HSE06, on r2SCAN+rVV10's cells run on Rb5S2Cl (space group P2_1/c, no. 14) finished: rate of change of the HSE06 band gap with pressure = 124 meV per GPa, HSE06 hydrostatic gap deformation potential ∂Eg/∂ln V = -1.53 eV
HSE06, on r2SCAN+rVV10's cells run on cesium calcium cadmium selenide (Cs4CaCdSe4) (space group I-4, no. 82) finished: rate of change of the HSE06 band gap with pressure = 169 meV per GPa, HSE06 hydrostatic gap deformation potential ∂Eg/∂ln V = -4.01 eV
HSE06, on r2SCAN+rVV10's cells run on rubidium telluride (Rb2Te) (space group P6_3/mmc, no. 194) finished: rate of change of the HSE06 band gap with pressure = 168 meV per GPa, HSE06 hydrostatic gap deformation potential ∂Eg/∂ln V = -2.59 eV
HSE06, on r2SCAN's cells run on silver vanadium fluoride (AgVF6) (space group R-3, no. 148) finished: rate of change of the HSE06 band gap with pressure = -55 meV per GPa, HSE06 hydrostatic gap deformation potential ∂Eg/∂ln V = 0.94 eV
HSE06, on r2SCAN+rVV10's cells run on Ba4NI4F (space group Pban) finished: rate of change of the HSE06 band gap with pressure = -153 meV per GPa, HSE06 hydrostatic gap deformation potential ∂Eg/∂ln V = 3.83 eV